First-principles data

AlN, scandium–beryllium defect pair (Sc_Al–Be_Al), charge -1, atom: N with 1 Be at 1.78 Å, 2 Al at 1.84 Å and 1 Sc at 2.01 Å, 1.8 Å from the defect
functional: PBEsol ΔSCF on r²SCAN geometries
remark: such values missed their lab check
core-level N 1s binding-energy shift (relative to the perfect crystal): -1.28 eV

(0001) surface of β-Si₃N₄ with OH and NH coverages of 6.0 and 6.0 nm⁻², N atom (in C8H25N4Ti; bonded to 2 C and Ti; one of 3 alike) of reacted Ti(NMe2)4 (turned into C8H25N4Ti (with H from the slab, on O)), surface coverage 0.67 nm⁻²
functional: PBEsol ΔSCF on r²SCAN+rVV10 geometries
remark: not checked against measurements; the surface is metastable, as it has a lower form; other products may be lower
core-level N 1s binding-energy shift (relative to N bonded to 2 C and Ti in gaseous Ti(NMe2)4): 0.05 eV

Al₀.₂₅Ga₀.₇₅N capped with Si₃N₄ on its polar surfaces, N atom (bonded to 1 N at 1.64 Å, 2 Si at 1.77 to 1.82 Å and 1 Ga at 2.06 Å; 2.7 Å from the defect's centre; 1.4 Å into the amorphous Si3N4 from the interface at the metal face (0001) of Al0.25Ga0.75N) at an N dangling bond (backed by two Si and one Ga) (charge +1; 1.3 Å into the amorphous Si3N4 from the interface at the metal face (0001) of Al0.25Ga0.75N) in a stack
functional: HSE06 ΔSCF
remark: atoms' shifts narrowly missed their lab check; one small model of the interface; includes a wider rearrangement of the stack
core-level N 1s binding-energy shift (relative to the same atom without the defect): 2.49 eV

ZnSe, vacancy–nitrogen defect pair (Va_Se–N_Se), charge +1, atom: N with 4 Zn at 1.91 to 1.99 Å, part of the defect
functional: HSE06 ΔSCF on r²SCAN geometries
remark: such values missed their lab check
core-level N 1s binding-energy shift (relative to N on Se's site at charge -1): 0.75 eV

bare MgO (100) substrate, N atom (bonded to 2 C and Zr, and to Mg of the surface; N-C 1.46 Å, N-Zr 2.17 Å, N-surface Mg 2.29 Å; one of 2 alike) of intact adsorbed Zr(NMe2)4, surface coverage 0.71 nm⁻²
functional: HSE06 ΔSCF on r²SCAN+rVV10 geometries
remark: not checked against measurements
core-level N 1s binding-energy shift (relative to N bonded to 2 C and Zr in gaseous Zr(NMe2)4): -0.52 eV

adsorbate-free Rh(111), N atom (in C4H10NSi; bonded to 2 C and Si) of reacted SiH3(NEt2) (split into C4H10NSi (on Rh) and 3 × H (on Rh)), surface coverage 1.01 nm⁻²
functional: PBEsol ΔSCF on r²SCAN+rVV10 geometries
remark: not checked against measurements; other products may be lower
core-level N 1s binding-energy shift (relative to N bonded to 2 C and Si in gaseous SiH3(NEt2), after adding the adsorbate-free surface's work function): -0.65 eV

SiO2 on the polar faces of GaN, N atom (bonded to 1 Ge at 1.78 Å and 3 Ga at 2.04 to 2.06 Å; bonded to the added Ge; 1.3 Å into the GaN from the interface at the Ga face (0001) of GaN) at a Ga dangling bond (backed by three N) with Ge in place of the Ga (charge +2; 1.2 Å into the GaN from the interface at the Ga face (0001) of GaN) in a stack
functional: HSE06 ΔSCF
remark: atoms' shifts narrowly missed their lab check; one small model of the interface
core-level N 1s binding-energy shift (relative to the mean line inside the GaN without the defect): 1.68 eV

pristine monoclinic ZrO₂(-111), N atom (bonded to 2 C and Hf) of intact adsorbed HfCp(NMe2)3, surface coverage 0.75 nm⁻²
functional: r²SCAN ΔSCF on r²SCAN+rVV10 geometries
remark: not checked against measurements
core-level N 1s binding-energy shift (relative to N bonded to 2 C and Hf in gaseous HfCp(NMe2)3, a mean over 3 such atoms): -0.38 eV
initial-state part of the N 1s shift (relative to N bonded to 2 C and Hf in gaseous HfCp(NMe2)3, a mean over 3 such atoms): 0.74 eV
final-state (screening) part of the N 1s shift (relative to N bonded to 2 C and Hf in gaseous HfCp(NMe2)3, a mean over 3 such atoms): -1.12 eV

fully strained Al₀.₂₅Ga₀.₇₅N epilayer on GaN(0001), N atom (bonded to 4 Ga at 1.93 to 1.97 Å; 3.2 Å from the defect's centre; 6.1 Å into the GaN from the interface at the N face (000-1) of GaN) at an N vacancy (charge +1; 6.2 Å into the GaN from the interface at the N face (000-1) of GaN) in a stack
functional: r²SCAN ΔSCF on HSE06 geometries
remark: atoms' shifts narrowly missed their lab check; one small model of the interface; the alloy is an ordered stand-in
core-level N 1s binding-energy shift (relative to the mean line inside the GaN without the defect): 0.38 eV

Ir(111), with a quarter layer of O in fcc hollows (2×2), N atom (in C3H9AlN; bonded to 3 C and Al) of reacted AlH3(NMe3) (split into C3H11AlN (on Ir and O) and H (on Ir)), coverage 0.98 per nm²
functional: r²SCAN ΔSCF on r²SCAN+rVV10 geometries
remark: not checked against measurements; other products may be lower; the hole is probably overscreened in this small cell
core-level N 1s binding-energy shift (relative to N bonded to 3 C and Al in gaseous AlH3(NMe3), after adding the adsorbate-free surface's work function): 0.74 eV
final-state (screening) part of the N 1s shift (relative to N bonded to 3 C and Al in gaseous AlH3(NMe3), after adding the adsorbate-free surface's work function): -1.60 eV

monoclinic ZrO2(010) between TiN(001) electrodes with 5.5 more O per nm², N atom (bonded to 1 B at 1.44 Å and 5 Ti at 2.12 to 2.43 Å; bonded to the added B; in the electrode's outer plane) at interstitial B (1.2 Å outside the electrode's outer plane) in a stack
functional: r²SCAN ΔSCF
remark: atoms' shifts narrowly missed their lab check; one small model of the interface; includes a wider rearrangement of the stack
core-level N 1s binding-energy shift (relative to the same atom without the defect): 0.85 eV

amorphous SiO₂ with 4.1 F atoms/nm², N atom (bonded to C and Mo; one of 2 alike) of intact adsorbed Mo(NtBu)2(NMe2)2, surface coverage 0.69 nm⁻²
functional: r²SCAN ΔSCF on r²SCAN+rVV10 geometries
remark: not checked against measurements; one small patch, and a learned potential made the glass; the surface is metastable, as it has a lower form
core-level N 1s binding-energy shift (relative to N bonded to C and Mo in gaseous Mo(NtBu)2(NMe2)2): 1.09 eV
initial-state part of the N 1s shift (relative to N bonded to C and Mo in gaseous Mo(NtBu)2(NMe2)2): 1.61 eV
final-state (screening) part of the N 1s shift (relative to N bonded to C and Mo in gaseous Mo(NtBu)2(NMe2)2): -0.52 eV

hexagonal BN, hydrogen–silicon defect pair (Hᵢ–Si_B), at the measured lattice, charge 0, atom: N with 3 B at 1.45 to 1.46 Å, 2.9 Å from the defect
functional: PBEsol ΔSCF on r²SCAN geometries
remark: such values missed their lab check
core-level N 1s binding-energy shift (relative to the perfect crystal): 0.11 eV

Mo(110), with half a layer of O in threefold hollows (2×1), N atom (in C3H8N; bonded to 2 C, and to 2 Mo of the surface) of reacted Hf(NEtMe)4 (split into C9H24HfN3 (on Mo and O) and C3H8N (on Mo)), coverage 0.55 per nm²
functional: PBEsol ΔSCF on r²SCAN+rVV10 geometries
remark: not checked against measurements; other products may be lower
core-level N 1s binding-energy shift (relative to N bonded to 2 C and Hf in gaseous Hf(NEtMe)4, after adding the adsorbate-free surface's work function): 0.55 eV

surface-hydroxylated m-HfO₂(-111) (2.3 OH_t and 2.3 OH_br per nm²), N atom (in C8H20HfN2; bonded to 2 C and Hf) of the adsorbed product of the step O-H* + O-Hf(NEt2)3* → (O)2Hf(NEt2)2* + HNEt2 (earlier: Hf(NEt2)4 binds at O-H and loses NEt2 as HNEt2), surface coverage 0.76 nm⁻²
functional: PBEsol ΔSCF on r²SCAN+rVV10 geometries
remark: not checked against measurements; the product may have lower forms
core-level N 1s binding-energy shift (relative to N bonded to 2 C and Hf in gaseous Hf(NEt2)4): -0.20 eV

GaAs, nitrogen–copper defect pair (N_As–Cu_Ga), charge -2, atom: N with 3 Ga at 1.99 Å and 1 Cu at 2.10 Å, part of the defect
functional: r²SCAN ΔSCF
remark: such values missed their lab check; one k-point can split like atoms by about 0.3 eV
core-level N 1s binding-energy shift (relative to N on As's site at charge 0): -0.91 eV
initial-state part of the N 1s shift (relative to N on As's site at charge 0): -1.03 eV
final-state (screening) part of the N 1s shift (relative to N on As's site at charge 0): 0.12 eV